| Formula | Space group | Method | Theoretical bandgap energy [eV] |
|---|---|---|---|
| BaCd(CO3)2 | R-3 | r2SCANh | 5.18 |